{"formula": "AlFeCoO4", "sg": "P4122, #91", "xc": "r²SCAN+U and HSE06", "remark": "signs depend on the cell's orientation", "piezoelectric stress coefficient (e14) [C/m²]": 0.02}